Simulation summary

tetragonal P42/nmc ZrO2, in-plane lattice fixed to the polar phase's (001) plane at +2% biaxial strain, most stable orientation of this phase by r²SCAN+rVV10 (remark: the tetragonal cell is distorted, and is tetragonal only on average) -> mean BEC of Zr 5.21 e, mean BEC of O -2.61 e